Simulation summary

- SrMg3Tl in I4mm, #107: DFT-r2SCAN width of the hyperbolic range of photon energy 0.00 eV, chroma C* 6, lightness L* 82, redness a* 5, yellowness b* 3, least plasma energy over polarisations 5.04 eV
- sudburyite (PdSb) in P63/mmc: DFT-r2SCAN width of the hyperbolic range of photon energy 0.00 eV, chroma C* 11, lightness L* 87, redness a* -3, yellowness b* 11, least plasma energy over polarisations 6.78 eV
- LuNiGa5 in P4/mmm, #123: DFT-r2SCAN width of the hyperbolic range of photon energy 0.00 eV, chroma C* 2, lightness L* 82, redness a* -1, yellowness b* -1, least plasma energy over polarisations 4.48 eV
- BaBi7Te2 in R-3m, #166: r²SCAN+rVV10 width of the hyperbolic range of photon energy 0.00 eV, chroma C* 5, lightness L* 98, redness a* -2, yellowness b* 4, least plasma energy over polarisations 1.72 eV
- KHgSn in P6_3/mmc, #194: r²SCAN+rVV10 width of the hyperbolic range of photon energy 1.28 eV, chroma C* 3, lightness L* 73, redness a* -3, yellowness b* 1, least plasma energy over polarisations 2.86 eV
- Na5In2S2 in Cmcm, #63: r²SCAN+rVV10 width of the hyperbolic range of photon energy 0.95 eV, chroma C* 1, lightness L* 80, redness a* 0.00, yellowness b* 1, least plasma energy over polarisations 0.01 eV
- lutetium monosilicide (LuSi) in Cmcm, #63: DFT-r2SCAN width of the hyperbolic range of photon energy 0.52 eV, chroma C* 4, lightness L* 71, redness a* -1, yellowness b* -4, least plasma energy over polarisations 2.46 eV
- CaMgAg in Pnma: DFT-r2SCAN width of the hyperbolic range of photon energy 0.00 eV, chroma C* 2, lightness L* 92, redness a* 0.00, yellowness b* 2, least plasma energy over polarisations 4.36 eV